{"compound": "a single Pd adatom on monolayer h-BN", "method": "r2SCAN+rVV10", "remark": "this method missed its lab check on metal adatoms", "adsorption energy referenced to the isolated gas-phase atom (negative if bound) [eV]": -1.292}
{"compound": "polar orthorhombic (Pca21) Hf0.5Zr0.5O2 with Sc on 6.25% of the cation sites and W on 3.12% of the cation sites", "system": "stress-free, one quasi-random Zr15Hf14Sc2WO64 cell, uniform polarization reversal through the tetragonal structure", "method": "r2SCAN+rVV10", "remark": "not checked against measurements", "polarization reversal barrier [meV per formula unit]": 61.8, "ΔE between final and initial polarization states, E_final − E_initial, with dopants kept on their original sites [meV per formula unit]": -1.0, "P_s along c (ΔP/2) [μC/cm²]": 53.6}
{"compound": "amorphous In-Zn mixed oxide with a molar In-to-Zn ratio of 1:1", "system": "O atom (bonded to 1 In and 3 Zn; 3.02 Å from the defect) at an O vacancy (charge 0; the missing O was bonded to 1 In and 2 Zn; nearest metals Zn at 1.4 Å, Zn at 1.7 Å, In at 1.9 Å, Zn at 3.4 Å and Zn at 3.5 Å)", "method": "r2SCAN meta-GGA", "remark": "not checked against measurements; a learned potential made the glass; with the core hole its sign may differ", "initial-state oxygen 1s core-electron binding energy minus its mean value in the film without defects [eV]": -0.04, "initial-state O 1s core-level shift (CLS) from the same atom's binding energy in the pristine structure [eV]": 0.15}
{"compound": "breaking by OH⁻ in the presence of N(CH₃)₄⁺, in water, of the Si-Si bond of an edge Si(OH)F-Si on a ten-atom silicon cage capped with H (a (100)-face cluster model of silicon)", "system": "associative route in 1 M pre-associated etchant with 3 extra explicit solvent waters", "method": "LC-ωPBE-D3(BJ)/SMD//B3LYP-D4", "remark": "this method missed its lab check", "reactant-complex free energy at 25 °C, referenced to the free reactants [kJ/mol]": -31.9, "Gibbs energy change at 25 °C on going from the separated reactants to transition state 1 (Si-O formation accompanied by 2 H transfers) [kJ/mol]": 25.2, "ΔG of the first intermediate (adduct) vs. separated reactants at 25 °C [kJ/mol]": -27.9, "ΔG_TS2 (Si-Si breaking, T = 25 °C, relative to the free reactants) [kJ/mol]": -12.2, "Gibbs energy of the 2nd intermediate with respect to the infinitely separated reactants at 25 °C (bond ruptured, new group attached to the centre) [kJ/mol]": -32.2, "ΔG(separated reactants → H-transfer TS3) at 25 °C [kJ/mol]": -23.7}
{"compound": "interstitial F at the Σ3 (111)[1-10] symmetric tilt grain boundary in CsCl-type NiAl", "system": "1.76 solute atoms per nm²", "method": "RPBE", "remark": "not checked against measurements", "most-stable-site segregation energy, bulk NiAl same-site reference, negative when bound [eV]": -1.50}
{"compound": "H2 adsorbed on hydroxylated monoclinic HfO2(001), with 7.6 bridging OH per nm²", "system": "coverage 0.95 per nm², intact", "method": "r2SCAN+rVV10", "Q_Bader(adsorbate), net [e]": 0.00, "vacuum level shift ΔE_vac due to adsorption [eV]": -0.05}
{"compound": "gas-phase dissociative ionization e⁻ + BCl2(NEt2) → BCl(NEt2)⁺ + Cl + 2 e⁻", "method": "CCSD(T)//ωB97X-D3(BJ)", "remark": "not checked against measurements", "0 K thermochemical threshold energy [eV]": 11.31}
{"compound": "gas-phase reaction Ta(NH₂)₂I₃ + NH₃ → Ta(NH₂)₃I₂ + HI", "method": "transition-state theory with Eckart tunneling on PBE0-D3(BJ)//ωB97X-D3(BJ)", "remark": "the same calculation in ωB97M-V missed its lab check on rates", "decadic logarithm of the reaction rate constant in cm³ per molecule per second at 100 °C in the high-pressure limit": -16.4, "decadic logarithm of the reaction rate constant in cm³ per molecule per second at 200 °C in the high-pressure limit": -15.6, "decadic logarithm of the reaction rate constant in cm³ per molecule per second at 300 °C in the high-pressure limit": -15.2, "decadic logarithm of the reaction rate constant in cm³ per molecule per second at 400 °C in the high-pressure limit": -14.9}
{"compound": "zinc oxide (ZnO)", "space_group": "P6₃mc, hexagonal", "system": "Na interstitial at a threading edge dislocation, Burgers vector 1/3⟨11-20⟩, line along [0001], glide plane (1-100), core structure: 8 ring, one defect per 10.4 Å of line", "method": "HSE06 on r2SCAN geometries", "remark": "the same calculation in r2SCAN missed its lab check in Si; the core shifts or is rebuilt, so it depends on the defects' spacing", "E_b to the dislocation (q = +1, E_b > 0 attractive) [eV]": 1.60}
{"compound": "amorphous In-Zn mixed oxide with a molar In-to-Zn ratio of 2:1", "system": "O atom (bonded to 3 In and 1 Zn; to 2 In and 1 Zn without the defect; 2.68 Å from the defect) at an O vacancy holding two H (charge 0; as two H on metals; the missing O was bonded to 2 In and 2 Zn; nearest metals Zn at 2.1 Å, In at 2.3 Å, In at 2.5 Å, In at 3.0 Å and Zn at 3.3 Å)", "method": "r2SCAN meta-GGA", "remark": "such values missed their lab check; a learned potential made the glass; includes a lasting rearrangement of the glass", "¹⁷O quadrupole coupling C_Q (eQV_zz/h) [MHz]": 3.27, "electric field gradient asymmetry parameter": 0.23}
{"compound": "diffusion of the pair of substitutional Cl and a vacancy on Sc sites along the Σ5 (210)[001] symmetric tilt grain boundary in L12 Al3Sc", "method": "RPBE", "remark": "not checked against measurements; a path might leave an antisite behind; a lower path may exist", "barrier height for diffusive migration along [001] [eV]": 1.74}
{"compound": "β-Si3N4", "space_group": "P63/m", "system": "B on Si's site next to Hf on Si's site, in its lowest form at each charge", "method": "HSE06 hybrid DFT", "remark": "it may have changed its form; not checked against measurements", "change in defect formation energy at +2% biaxial strain in the (001) plane for charge state -1, with the Fermi level at the VBM [meV]": -380}
{"compound": "NH₂/Ag(111), clean surface", "system": "molecular adsorption, coverage 0.87 nm⁻²", "method": "vdW-DF2", "minimum N-Ag distance between adsorbate N and surface Ag [Å]": 2.28}
{"compound": "β-Ga2O3", "space_group": "C2/m", "system": "N on O's site next to interstitial H, on the O site with 3 Ga neighbours at a mean 1.91 Å, net spin 1 μB at charge +3 and 0 μB at charge +2, in a metastable form at charge +2", "method": "HSE06 hybrid DFT", "remark": "the pair isn't bound at some charges; the host also self-traps holes; such barriers missed their lab check, and real ones can be far lower", "classical activation energy for hole capture at charge +2, from the CC diagram [eV]": 0.00, "Marcus activation energy for hole capture by the defect in charge state +2 [eV]": 0.01}
{"compound": "OH-terminated α-cristobalite SiO₂(101) with 4.9 OH nm⁻² as single silanols", "system": "reaction O-Ti(C5H5)(NMe2)2* + H2O → O-Ti(C5H5)(NMe2)(OH)* + HNMe2 (co-reactant's ligand exchange; following O-H* + TiCp(NMe2)3 → O-Ti(C5H5)(NMe2)2* + HNMe2; the grafted Ti is bonded to one O of the surface), computational cell spanning 1.63 nm^2", "method": "r2SCAN+rVV10", "remark": "this method missed its lab check on barriers; a higher saddle may lie on the way; a lower path may exist", "E_a (from the adsorbed state) [eV]": 0.83, "TS energy relative to isolated reactants [eV]": 0.03, "backward activation energy from the adsorbed product complex [eV]": 0.58}
{"compound": "α-beryllium oxide", "system": "Hᵢ, total spin moment of 1 μB in the 0 charge state and 0 μB in the -1 charge state", "method": "r2SCAN meta-GGA", "remark": "one charge is never the lowest (negative U)", "ΔQ (0/-1) [amu^½ Å]": 1.47, "largest shift in atomic position between the relaxed 0 and -1 charge states [Å]": 0.21}
{"compound": "reaction MoCp(CO)2(NO)* → Mo(CO)2(NO)* + (Cp)* on Mo(110) precovered with 11.4 O per nm²", "system": "periodic surface cell of 1.75 square nanometres", "method": "harmonic transition-state theory on optB88-vdW//rev-vdW-DF2", "remark": "the same calculation in rev-vdW-DF2 missed its lab check on clean surfaces' barriers; the layer has a lower arrangement that the search missed; the layer rearranges into a higher form than its reference, and a lower one may exist; may be too fast, as any rise to the separated fragments isn't counted", "log10 γ (reaction probability per gas-phase collision with the surface, no blocking by the layer, 300 °C)": -9.6}
{"compound": "the reaction SiH3N(CH3)2* → N(CH3)2* + SiH3* on Si-terminated TaSi2(10-12) precovered with 7.9 CH3 per nm²", "system": "1.53 nm² cell", "method": "harmonic transition-state theory on optB88-vdW//rev-vdW-DF2", "remark": "the same calculation in rev-vdW-DF2 missed its lab check on clean surfaces' barriers; the layer has a lower arrangement that the search missed; the saddle has no imaginary mode on a rigid slab; the surface itself rearranges; the layer rearranges into a higher form than its reference, and a lower one may exist; may be too fast, as any rise to the separated fragments isn't counted", "log10 γ (reaction probability per gas-phase collision with the surface, no blocking by the layer, 300 °C)": -15.5}
{"compound": "w-aluminum nitride", "system": "S_N-C_N pair, most stable configuration of each charge state", "method": "r2SCAN meta-GGA", "remark": "its two charges lie on unlike sites or axes; not checked against measurements", "(+1/0) defect level above the top of the valence band [eV]": 0.87, "pressure coefficient of the (+1/0) charge transition level with respect to the valence band edge [meV/GPa]": 2, "pressure coefficient of E_C − ε(+1/0) [meV/GPa]": 40}
{"compound": "gaseous CoCp(C2Me2)(CO)", "system": "name: (2-butyne)(carbonyl)(cyclopentadienyl)cobalt", "method": "r2SCAN-D4//ωB97X-D3(BJ)", "remark": "not checked against measurements; the double hybrid and the other functionals disagree", "IP_vert [eV]": 7.01, "adiabatic ionization energy [eV]": 6.59, "adiabatic EA (anion rearranges during geometry optimization) [eV]": 0.70}
{"compound": "(103)[010] symmetric tilt grain boundary in C11b MoSi2", "system": "pulled perpendicular to the grain boundary at fixed cross-section and 0 K, 36-site bicrystal cell, 3.2 Å across at minimum, grains 12 Å thick, energy cutoff of 450 eV", "method": "r2SCAN meta-GGA", "remark": "not checked against measurements; usually a few % past an instability", "theoretical strength σ_th (maximum normal stress in tension) [GPa]": 33.6}
{"compound": "alpha-Al2O3", "space_group": "R-3c", "system": "Y on Al's site next to Y on Al's site, charge +2, spin 1, about C1 symmetry, nucleus: Y with 8 O at 2.07 to 2.99 Å, part of the defect, 4.27 Å from the atom with the most spin", "method": "r2SCAN on HSE06 geometries", "remark": "the isotropic part lacks core polarization", "isotropic part of the ⁸⁹Y hyperfine tensor [MHz]": -10.1, "⁸⁹Y dipolar hyperfine coupling constant T (A∥ = A_iso + 2T) [MHz]": -2.22}
{"compound": "gaseous SiF3(iPr-amd)", "system": "name: (N,N'-diisopropylacetamidinato)trifluorosilane", "method": "r2SCAN-D4//ωB97X-D3(BJ)", "remark": "not checked against measurements", "IP_vert [eV]": 8.24, "adiabatic ionization energy [eV]": 7.92}
{"compound": "free-standing graphene sheet with one F atom on it and a V_6 pore (one missing hexagon) whose 6 edge atoms are replaced by N", "system": "TS geometry for crossing the membrane", "method": "r2SCAN+rVV10", "remark": "within the noise", "2nd largest harmonic wavenumber from the guest-only partial Hessian (sheet frozen) [cm⁻¹]": 56, "3rd highest guest frequency from a partial Hessian with the sheet frozen, negative if imaginary [cm⁻¹]": -78}
{"compound": "CCHCCCHCHCC on Rh(100)", "method": "r2SCAN+rVV10//rev-vdW-DF2", "remark": "the same calculation in rev-vdW-DF2 missed its lab check", "ΔE_form (ref. CH₄(g) and H₂(g)) [eV]": 9.01}
{"compound": "cubic gallium arsenide", "system": "v_Ga-Te_As pair, total spin moment of 2 μB in the 0 charge state and 1 μB in the -1 charge state", "method": "r2SCAN meta-GGA", "remark": "depends on the cell's size; such values missed their lab check", "Franck–Condon relaxation energy in charge state 0 after a vertical transition from charge state -1 [eV]": 0.08, "HR factor, q = 0, starting at the q = -1 geometry": 6.0, "effective phonon energy ħΩ in charge state 0, along the 0/-1 configuration coordinate [meV]": 11, "Franck–Condon relaxation energy in charge state -1 after a vertical transition from charge state 0 [eV]": 0.09, "HR factor, q = -1, starting at the q = 0 geometry": 6.6, "effective phonon energy ħΩ in charge state -1, along the 0/-1 configuration coordinate [meV]": 13}
{"compound": "an O vacancy near the interface of SiO2 on the polar faces of GaN", "system": "6.1 Å into the amorphous SiO2 from interface 1, the Ga face, (0001), of GaN against SiO2, total charge 0, reaction: Si-Si + a free H atom → Si• + H-Si, or a bridge of H", "method": "r2SCAN+rVV10", "remark": "one path at one site in one model; not checked against measurements", "final-state energy referenced to the neutral site and a free hydrogen atom [eV]": -2.08}
{"compound": "ordered In₀.₂₅Al₀.₇₅P", "space_group": "P4̄3m, cubic", "system": "substitutional vanadium impurity at the Al site, chemically ordered alloy", "method": "r2SCAN with HSE06 band edges", "remark": "this method missed its lab check", "maximum stable charge state [e]": 1, "minimum stable charge state [e]": -1}
{"compound": "Y/Mo co-doped orthorhombic Pbcn HfO₂ with 6.25% Y and 3.12% Mo on the cation sites", "system": "no applied stress, one SQS realization with cell contents Hf₂₉Y₂MoO₆₄", "method": "r2SCAN+rVV10", "remark": "not checked against measurements", "energy relative to the polar orthorhombic Pca2_1 phase [meV per formula unit]": 64.7}
{"compound": "cassiterite (tin dioxide)", "system": "Feᵢ, 1 × 10^20 defects per cm^3, each with charge +2 and 4 unpaired electrons, no phonon scattering by free carriers", "method": "HSE06 (partly with r2SCAN force constants) + T-matrix and Boltzmann transport", "remark": "the same calculation in r2SCAN missed its lab check on dopants that give free carriers; the defect's scattering is probably a little low; leaves out scattering by the defect's spin or reorientation", "mean defect scattering rate of 1.5 THz phonons [ns⁻¹]": 2.7, "mean defect scattering rate of 2 THz phonons [ns⁻¹]": 11, "mean defect scattering rate of 3 THz phonons [ns⁻¹]": 110, "mean defect scattering rate of 4 THz phonons [ns⁻¹]": 110, "mean defect scattering rate of 6 THz phonons [ns⁻¹]": 120, "mean defect scattering rate of 8 THz phonons [ns⁻¹]": 120}
{"compound": "gaseous CoH2F", "system": "name: fluorodihydridocobalt", "method": "binary-encounter-Bethe (BEB) theory on G0W0 levels//ωB97X-D3(BJ)", "remark": "not checked against measurements; a ground state's spin is unsure; a species has a lower, rearranged form", "total electron ionization (EI) cross-section maximum [Å²]": 6.17, "electron energy at the ionization cross section maximum [eV]": 109}
{"compound": "diamond cubic silicon", "system": "W_Si, q = -1, 1 unpaired spin, defect density 1e20 cm⁻³, without phonon-carrier scattering", "method": "HSE06 (partly with r2SCAN force constants) + T-matrix and Boltzmann transport", "remark": "the same calculation in r2SCAN missed its lab check on dopants that give free carriers; leaves out scattering by the defect's spin or reorientation; from a small supercell, whose images affect the defect strongly; the force constants are rough", "average phonon-defect scattering rate at 1 THz due to force-constant changes only [ns⁻¹]": 0.17, "average phonon-defect scattering rate at 1.5 THz due to force-constant changes only [ns⁻¹]": 0.81, "average phonon-defect scattering rate at 2 THz due to force-constant changes only [ns⁻¹]": 2.5, "average phonon-defect scattering rate at 3 THz due to force-constant changes only [ns⁻¹]": 19, "average phonon-defect scattering rate at 4 THz due to force-constant changes only [ns⁻¹]": 120, "average phonon-defect scattering rate at 6 THz due to force-constant changes only [ns⁻¹]": 76}